Simulation summary

the intermediate in the aqueous cleavage of the Si-C bond of Si(OH)3-C6H5 (a cluster model of a low-k film, as made or after a plasma) by HF2⁻, 3 further explicit waters, etchant at 1 mol/L, associative path; at this point: adduct by ωB97M-V/SMD//B3LYP-D4 -> Si-C Wiberg bond order (bond to the leaving group) 0.72, intrinsic atomic orbital charge on the central Si 1.80 e, intrinsic atomic orbital charge on the leaving C -0.42 e, Si-F Wiberg bond order (new bond) 0.45
HCOO adsorbed on Mo(110) precovered with 1.8 CH2CHCHCH2 per nm², 1.12 nm² cell by optB88-vdW//rev-vdW-DF2 (remark: the same calculation in rev-vdW-DF2 missed its lab check on clean surfaces; the layer has a lower arrangement that the search missed) -> formation energy (against H2O(g), CH4(g) and H2(g)) -0.38 eV, change in adsorption energy from the clean surface (positive if weaker) -0.12 eV
gaseous Se(NH2)2, name: diamidoselenium by binary-encounter-Bethe (BEB) theory on Hartree-Fock orbitals with an ωB97M-V threshold (remark: this method missed its lab check) -> peak total electron-impact ionization cross section 9.12 Å²
reaction Al(N(CH3)2)2(iPr-amd)* → Al(N(CH3)2)(iPr-amd)* + N(CH3)2* on Al/Cu-terminated η2-CuAl(001) (axes b < c < a), iPr-amd: N,N'-diisopropylacetamidinate by harmonic transition-state theory on RPBE//rev-vdW-DF2 -> log10 of the forward rate constant in s⁻¹ (200 °C) 8.3, log10 of the forward rate constant in s⁻¹ (300 °C) 9.1, log10 of the forward rate constant in s⁻¹ (400 °C) 9.6, log10 of the backward rate constant in s⁻¹ (300 °C, per site at unit coverages) 5.8, log10 of the reaction probability per collision from the gas (300 °C) -10.8
clean Cu(111) single-crystal surface, ordered monolayer of the carboxylic acid C8H8O2 (R-COOH → RCOO* + ½ H2, R = benzyl), 5.21 × 10¹⁴ molecules/cm², 2 per cell by rev-vdW-DF2 (remark: this kind of calculation missed its lab check; such changes were mostly too negative) -> change in work function on coating -0.82 eV
TaSi2 (P6222), interstitial Nb by optB86b-vdW on r2SCAN geometries (remark: not checked against measurements) -> solution energy (against bulk Nb) 5.19 eV
two-layer SnSSe-on-GaSe stack in AbbA BcA order, Se-Sn-S from the bottom within SnSSe, sites labeled bottom to top, uppercase for anions and lowercase for cations, strained to the same lattice parameter by r2SCAN+rVV10 (remark: not checked against measurements) -> valence band maximum relative to the vacuum above (at 0.21 of the way from Γ to K) -6.320 eV, share of the valence band maximum on layer 1 from the bottom 89 %, share of the valence band maximum on layer 2 from the bottom 11 %, conduction band minimum relative to the vacuum above (at M) -5.391 eV, share of the conduction band minimum on layer 1 from the bottom 3 %, share of the conduction band minimum on layer 2 from the bottom 97 %
cubic O3Y2, N-on-O substitution neighboring a Ca-on-Y substitution (N_O–Ca_Y), charge +2, spin 1, on the Y site with 6 O at a mean 2.28 Å, about C1 symmetry, nucleus: Y with 6 O at 2.13 to 2.62 Å, 3.37 Å from the atom with the most spin by PBEsol on HSE06 geometries -> net spin on the atom (in its Voronoi cell) 0.008 electrons
baddeleyite (O2Zr), Cl-on-O substitution (Cl_O), charge +3, on the O site with 3 Zr at 2.05 to 2.16 Å, atom: Cl with 2 O at 1.80 to 2.10 Å and 5 Zr at 2.50 to 3.30 Å, part of the defect by DFT (r2SCAN) (remark: metastable, as the same atoms form a lower defect) -> Bader charge of Cl (ground state) 0.01 e
MgO (Fm-3m), Ti-on-Mg substitution neighboring a B-on-Mg substitution (Ti_Mg–B_Mg), charge state -1, Cs symmetry by RPBE at r2SCAN's lattice -> bond length B-O (at the defect) 1.400 Å
uncovered (0001) face of ruthenium, Cl atom (bonded to Hf, and to Ru of the surface; one of 2 alike) of intact adsorbed HfCp2Cl2, coverage = 0.99/nm2 by RPBE ΔSCF on r2SCAN+rVV10 geometries (remark: its lab check passed, but had no case like this; partly dissociated, with a bond stretched by over 18%) -> core-level Cl 2p3/2 binding energy (from the Fermi level, calibrated to one measured line) 198.79 eV
monoclinic HfO2 (P21/c), Nb-on-Hf substitution neighboring a C-on-O substitution (Nb_Hf–C_O), charge 0, spin 1/2, on the O site with 4 Hf at a mean 2.20 Å, about C1 symmetry, nucleus: Hf with 6 O at 2.03 to 2.25 Å and 1 C at 2.37 Å, 2.37 Å from the atom with the most spin by DD-PBE0 on HSE06 geometries (remark: hardly checked against measurements for such a metal; this charge is never the stable one; the isotropic part lacks core polarization) -> isotropic ¹⁷⁷Hf hyperfine coupling a 72.4 MHz, axial ¹⁷⁷Hf hyperfine coupling b (A∥ = a + 2b) 12.0 MHz
Ge4S3Se (P-1), Br-on-Se substitution (Br_Se), chemically ordered alloy by hybrid DFT (HSE06) -> distance from the Br atom to its nearest neighbour, Ge (charge +1) 2.65 Å, displacement of the Br atom from the lattice site (charge +1) 0.06 Å, distance from the Br atom to its nearest neighbour, Ge (charge -1) 2.52 Å, displacement of the Br atom from the lattice site (charge -1) 0.09 Å
uncovered AlN(10-10), band of the C-H stretch of CH3 bonded to N (the 5th highest in wavenumber of 6 such; one mode per cell) at the reacting site after the step Hf(NMe2)4 → Hf(NMe2)3* + NMe2*, 0.9 nm² supercell by r2SCAN+rVV10 (remark: the product may have lower forms) -> mean length of the stretching bonds 1.106 Å, Cartesian force constant between the bond's two atoms (along the bond) 26.3 eV/Å²
α-quartz O2Si (P3221), C-on-O substitution neighboring an As-on-Si substitution (C_O–As_Si), net magnetization 0 μB (q = +1), 1 μB (q = 0) by DD-r2SCAN (remark: it has rearranged away from the named sites; the same atoms are lower as another defect) -> mass-weighted displacement ΔQ between the charge states (+1/0) 2.65 amu^½ Å, largest displacement of an atom between the charge states (+1/0) 0.31 Å
first intermediate (IM1) of the aqueous Si(OH)3-OSi(OH)3 + H3PO4 reaction (Si–O cleavage, SiO2 cluster model), 2 further explicit waters, etchant at 1 mol/L, associative path; at this point: adduct by ωB97M-V/SMD//B3LYP-D4 -> Si-O Wiberg bond order (bond to the leaving group) 0.66, intrinsic atomic orbital charge on the central Si 1.89 e, intrinsic atomic orbital charge on the leaving O -1.02 e
amorphous InGaZnO4 surface model (OH coverage = 6.9 nm⁻²), band of the Ga-O stretch of O bonded to Ga and Si (one mode per cell) at the reacting site before the step O-H* + O-SiH2(NEt2)* → (O)2SiH2* + HNEt2 (earlier: SiH2(NEt2)2 binds at O-H and loses NEt2 as HNEt2), 1.2 nm² supercell by rev-vdW-DF2 (remark: not checked against measurements; one small patch, and a learned potential made the glass) -> infrared intensity (per cell, field normal to the surface) 9.3 km/mol
Si on C's site near the interface of Al2O3 on 4H-SiC(0001), 5.8 Å into the 4H-SiC from interface 2, the C face, (000-1), of 4H-SiC against Al2O3, at a site bonded to 4 Si by DFT (r2SCAN) (remark: one site in one model; shallow levels aren't counted) -> stable charge with the Fermi level at the VBM of 4H-SiC 1 e, stable charge with the Fermi level at the CBM of 4H-SiC 0.00 e
4H-CSi, F in an interstitial position neighboring a Sc-on-Si substitution (F_i–Sc_Si), 4H polytype, charge -1, spin 1/2, on the quasi-cubic site of Si, about C1 symmetry, nucleus: Si with 4 C at 1.87 to 1.89 Å, 4.38 Å from the atom with the most spin by PBEsol on HSE06 geometries (remark: this charge is never the stable one) -> net spin on the atom (in its Voronoi cell) 0.017 electrons
Ga2O3 (amorphous), Ga atom (bonded to 5 O at 1.89 to 2.02 Å), melt-quench model no. 6, without defects by DFT (r2SCAN) (remark: such values missed their lab check; a learned potential made the glass) -> quadrupole coupling C_Q of ⁷¹Ga -17.2 MHz, field-gradient asymmetry η 0.58
aqueous conversion of [TeF2(OH)3]⁻ (distorted square pyramidal, singlet) to [TeOF2(OH)]⁻ (seesaw, singlet), H₂O(l) used to balance the equation by r2SCAN-D4/SMD//B3LYP-D4 with no outer waters (remark: not checked against measurements) -> standard Gibbs energy change at 25 °C -16.4 kJ/mol
reaction Ti(N(CH3)2)3(Cp)* → Ti(cyclo[CCHCHCHCH])(N(CH3)2)3* + H* on Si-terminated C54-TiSi2(111) precovered with 17.6 Ti per nm², 1.82 nm² surface supercell by rev-vdW-DF2 (remark: the program warned about an electronic state) -> C-H distance in the transition state (breaking bond) 1.54 Å, magnitude of the transition state's imaginary frequency (rigid slab) 790 cm-1, zero-point correction to the forward barrier -0.08 eV
Al(100) slab, initially bare, with I surface coverage of 3.1 atoms per square nanometre, surface unit cell of 1.27 nm² by r2SCAN+rVV10 (remark: a rebuilt layer, which a real surface needn't reach; this method missed its lab check on level shifts) -> work function 4.88 eV, change in work function from the unmodified surface 0.46 eV
substitutional Ti on the Al site at the Σ5(210)[001] symmetric tilt grain boundary of CsCl-type NiAl, segregant areal density 5.45 nm^-2 by LAK + Landauer transport (remark: the same calculation in r2SCAN missed its lab check on pure metals' clean boundaries; may not be converged) -> specific resistance added to the clean boundary's 0.551 fΩ m², specific resistance 1.40 fΩ m², mean electron reflection probability 58.7 %, Landauer conductance per area 0.4188 ×10¹⁵ S/m²
bare Ti(0001), ordered monolayer of the carboxylic acid C13H26O2 (R-COOH → RCOO* + ½ H2, R = dodecyl), 3.85 molecules per nm², 2 per cell by r2SCAN+rVV10 on rev-vdW-DF2 geometries (remark: not checked against measurements; r2SCAN+rVV10's magnetism here may be an artefact; a carboxylate has bent over, and binds through its carbon too; without spin, though the layer may be magnetic) -> reaction energy per molecule (from the uncoated surface and the gas, negative if favourable) -6.32 eV
hafnon (HfO4Si), vacancy on the Si sublattice neighboring a P-on-Si substitution (V_Si–P_Si), charge -3, C1 symmetry, local vibrational mode: the only one by DFT (r2SCAN) (remark: the structure may be metastable in r2SCAN; may lie within the host's longitudinal optical band) -> share of the mode's kinetic energy (on the defect's P) 0.32, share of the mode's kinetic energy (on an O 1.53 Å from the defect's P, the higher in share of 2 such) 0.16, share of the mode's kinetic energy (on an O 1.53 Å from the defect's P, the lower in share of 2 such) 0.12, share of the mode's kinetic energy (on an O 1.54 Å from the defect's P, the higher in share of 2 such) 0.11, share of the mode's kinetic energy (on an O 1.54 Å from the defect's P, the lower in share of 2 such) 0.09, angle of the motion from the c axis (for the defect's P) 6 degrees
parallel bilayer of CdI2-type ZnBr2 on SnSe2 in AbC CaB stacking, sites labeled bottom to top, uppercase for anions and lowercase for cations, strained to the same lattice parameter by rev-vdW-DF2 (remark: not checked against measurements) -> electrostatic potential step (vacuum above minus below) 64.9 mV
clean (10-10) surface of GaN, Si atom (in Cl4Si2; bonded to 2 Cl and Si, and to N of the surface; one of 2 alike) of reacted Si2Cl6 (split into Cl4Si2 (on Ga and N) and 2 × Cl (on Ga)), coverage = 1.01/nm2 by r2SCAN on r2SCAN+rVV10 geometries (remark: other products may be lower) -> Bader charge of Si (ground state) 2.18 e, Bader charge of Si (with the core hole, counting its charge) 1.48 e, adsorbate's gain of Bader electrons with the core hole (which overstates the charge transfer) 0.46
gaseous Cu(acac)(PMe3), name: (acetylacetonato)(trimethylphosphine)copper by binary-encounter-Bethe (BEB) theory on Hartree-Fock orbitals with an ωB97M-V threshold (remark: not checked against measurements; its ionization threshold is unsure) -> electron-impact ionization rate coefficient (Maxwellian electrons, kT = 2 eV) 8.5e-16 m³/s, electron-impact ionization rate coefficient (Maxwellian electrons, kT = 3 eV) 5.4e-15 m³/s, electron-impact ionization rate coefficient (Maxwellian electrons, kT = 5 eV) 3.3e-14 m³/s, electron-impact ionization rate coefficient (Maxwellian electrons, kT = 10 eV) 1.7e-13 m³/s
an O vacancy near the interface of HfSiO4 on Si(001), 7.1 Å into the amorphous HfSiO4 from interface 1, the upper (001) face of Si against HfSiO4, total charge +1, reaction: H in the O vacancy → the vacancy + H on a nearby anion by HSE06 + transition-state theory with a kT/h prefactor (remark: one path at one site in one model; the products have a lower arrangement; not checked against measurements) -> log10 of the zero-point-corrected reverse rate per second (at 125 °C) 9.1, log10 of the zero-point-corrected reverse rate per second (at 400 °C) 10.9
H-terminated Ge(110) (one H per surface Ge atom), etch step (*Ge)(*GeH)2Ge• + PF5(g) → (*Ge)(*GeH)2GeF + PF4(g) (the dangling bond taking F from PF5), 1.36 nm² supercell by rev-vdW-DF2//r2SCAN+rVV10 (remark: not checked against measurements) -> reaction energy (from the separated reactants to the separated products) 0.56 eV, reaction energy (from the separated reactants to the adsorbed products, before desorption) 0.20 eV, desorption energy of the gaseous product 0.36 eV
non-crystalline Ga-Zn oxide of metal composition Ga:Zn = 1:5, Zn atom (bonded to 4 O at 1.94 to 2.14 Å), melt-quench model no. 6, without defects by DFT (r2SCAN) (remark: such values missed their lab check; a learned potential made the glass) -> quadrupole coupling C_Q of ⁶⁷Zn -18.2 MHz, field-gradient asymmetry η 0.65